Computed values

[DFT-HSE06] Ga2Ir3Fe (P4/mmm, no. 123), (101) surface plane, 8.5 Å thick film: computed E_gap = 0.00 eV
[DFT-r2SCAN] Sn3Al3Zn6Zr4 (Fmmm, no. 69): computed E_gap = 0.00 eV
[DFT-HSE06] Hf2PdCu (P4/mmm), (110) surface, 4.6 Å film: computed E_gap = 0.00 eV
[DFT-HSE06] AlPd8 (I4/mmm, no. 139): computed E_gap = 0.00 eV
[HSE12] CoAuCu4Sn6 (C2/m), (100) surface, 18.7 Å film: computed E_gap = 0.00 eV
[DFT-HSE06] MgPt5Pd2 (I4/mmm), (100) surface, 7.8 Å film: computed E_gap = 0.00 eV
[HISS+SOC] CaGeSeO6 (P312, no. 149), (11-20) surface plane, 9.8 Å thick film: computed E_gap = 5.11 eV
[DFT-r2SCAN] CaMg2S3 (Immm), (010) surface, 10.8 Å film: computed E_gap = 3.75 eV
[DFT-r2SCAN] AuPt2Sr4 (R-3m, no. 166): computed E_gap = 0.00 eV
[DFT-PBEsol] Cu2Au5 (C2/c, no. 15), (100) surface plane, 12.6 Å thick film: computed E_gap = 0.00 eV
[sX-LDA] BiSeBr (P3m1), sheet, 2 layers: computed E_gap = 1.65 eV; vs lab value: bulk BiSeBr (Pnma): optical gap 1.5 eV (light polarised E parallel to c)
[HLE16] CdBeSe2 (I-42d, no. 122): computed E_gap = 2.81 eV
[DFT-r2SCAN] Ti6Al2C, (111) film, about 14 Å thick (on the ordered crystal's own axes): computed E_gap = 0.00 eV
[PBEsol+DMFT] LaCoPdP2, (110) film, about 8 Å thick ({100} on the underlying tetragonal axes): computed E_gap = 0.00 eV
[DFT-r2SCAN] Ga2In3As4Sb (R3m, no. 160): computed E_gap = 0.00 eV
[DFT-PBEsol] Al3Ru6Nb2Ti (Immm, no. 71), (001) surface plane, 6.5 Å thick film: computed E_gap = 0.00 eV
[DFT-PBEsol] RhLaBa2O6 (Fm-3m, no. 225), (110) surface plane, 12.0 Å thick film: computed E_gap = 0.00 eV
[DFT-HSE06] Zn7Ag2Ca3 (R-3m, no. 166): computed E_gap = 0.00 eV
[r2SCAN+SOC] IrTiSc (P-62m, no. 189), (10-10) surface plane, 15.0 Å thick film: computed E_gap = 0.00 eV
[DFT-HSE06] Ta2AlScO8 (Cmmm, no. 65), (100) surface plane, 9.7 Å thick film: computed E_gap = 1.56 eV
[DFT-HSE06] Zn2La3 (I4/mmm, no. 139): computed E_gap = 0.00 eV
[HSE03] Pd3Te (I-4): computed E_gap = 0.00 eV; vs lab value: Pd3Te (phase not stated): band gap 0 eV (a metal, no gap)
[DFT-PBEsol] BiF2Cl, slab cut parallel to the (001) plane, film thickness ~14 Å, plane indexed on the ordered lattice: computed E_gap = 3.27 eV
[r2SCAN+D3(BJ)] BiCaSe2F (P4/nmm, no. 129): computed E_gap = 0.90 eV
[vdW-DF3-opt1] Sc5ZrIn4 (P4/mmm), (110) surface, 4.6 Å film: computed E_gap = 0.00 eV
[DFT-HSE06] Au3Sc (Pmmn, no. 59), (100) surface plane, 9.6 Å thick film: computed E_gap = 0.00 eV
[HISS] ordered Sr0.2Ca0.8O (C2/m, no. 12), (010) surface plane, 3.4 Å thick film: computed E_gap = 3.94 eV
[DFT-HSE06] FeV3Hf2 (P6_3/mmc, no. 194), (10-10) surface plane, 8.9 Å thick film: computed E_gap = 0.00 eV
[DFT-HSE06] Al5Sc4Ba (P4/mmm, no. 123), (110) surface plane, 9.8 Å thick film: computed E_gap = 0.00 eV
[DFT-PBEsol] Cs4RbCuSb2 (R-3m), (11-20) surface, 12.7 Å film: computed E_gap = 0.39 eV
[HSE12] ScGe2Sb3Te8 (Cm, no. 8), two-dimensional (2D) nanosheet, 1L: computed E_gap = 0.30 eV
[DFT-HSE06] Zr2PbBaO6 (Imm2, no. 44): computed E_gap = 4.76 eV